Compound  Space group  Case  Method  Work function [eV]
samarium nickel antimonide SmNi2Sb2  P4/nmm  (201) facet, without spin polarization  DFT (r2SCAN)  4.0
WZn3  Pm-3m  (210) surface  DFT (r2SCAN)  4.3
Hf3C2O(10-2) surface  C2/m  -  DFT (r2SCAN)  2.5
Co9Si4B2(110) surface  I-42m  -  DFT (r2SCAN)  5.0
Ir3Se8  R-3  (3-1-21) surface  r2SCAN+rVV10  5.3
Nb3Mo7 intermetallic  C2/m  (510) facet  r2SCAN+rVV10  4.6
thallium silver telluride TlAgTe2  P4/nmm  (103) facet  r2SCAN+rVV10  4.9
ZrZn intermetallic  Pm-3m  (110) facet  DFT (LDA)  4.4
Zr3Mn4Si4  Immm  (011) surface  DFT (r2SCAN)  3.5
CrB-type nickel monoboride(110) surface  -  without spin polarization  r2SCAN+rVV10  4.9
calcium aluminum oxide Ca6Al2O  C2/m  (31-1) facet  r2SCAN+rVV10  2.4
Zr5Sn3C  P63/mcm  (11-22) surface  r2SCAN+rVV10  3.8
Zr4SiAs  P4/mcc  (211) surface  DFT (r2SCAN)  3.9
Y2Ni15Cu2 intermetallic  R-3m  (10-10) facet  DFT (r2SCAN)  4.1
niobium rhodium silicide NbRhSi  Pnma  (001) facet  DFT (r2SCAN)  4.0
ThHg2 intermetallic  P63/mmc  (10-13) facet  DFT (r2SCAN)  3.5
GdPt2Zn3 intermetallic  P6/mmm  (11-21) facet  DFT (r2SCAN)  4.0
Hf2C  P-3m1  (0001) surface  DFT (r2SCAN)  4.7
zirconium titanium germanide ZrTi2Ge  P42/n  (110) facet  DFT (r2SCAN)  3.5
Sr7Au5  C2/m  (10-1) surface  DFT (r2SCAN)  2.5
Hf6C5N(10-1) surface  C2/m  -  DFT (PBEsol)  3.7
RhCuBe2  P4/mmm  (110) surface  DFT (r2SCAN)  4.5
CaMgAl intermetallic  Imma  (001) facet  DFT (r2SCAN)  3.0
UHf4N5  R-3m  (10-14) surface  DFT (r2SCAN)  2.9